First-principles data

When ZrO2, o-phase, Pbca, antipolar (+3% biaxial strain relative to the polar phase's (101) plane, lowest-energy orientation for this phase) is calculated with HSE06 on r2SCAN+rVV10 geometries (remark: not checked against measurements), the highest occupied level relative to that of the polar Pca2_1 film, aligned at the anions is -0.07 eV and the anion-aligned conduction band edge, with the polar Pca21 film's conduction band edge as zero is -0.21 eV.

We ran HSE06 on r2SCAN+rVV10 geometries on polar orthorhombic (Pca21) Hf0.5Zr0.5O2 with Gd on 12.5% of the cation sites and compensating vacancies on 3.12% of the O sites (clamped to the polar phase's (111) plane at -2% biaxial strain, in its own lowest orientation, one quasi-random Hf14Zr14Gd4O62 cell) (remark: not checked against measurements; 4f levels left out) and found that its highest occupied level relative to that of the polar Pca2_1 film, aligned at the anions is 0.00 eV and its anion-aligned conduction band edge, with the polar Pca21 film's conduction band edge as zero is 0.00 eV.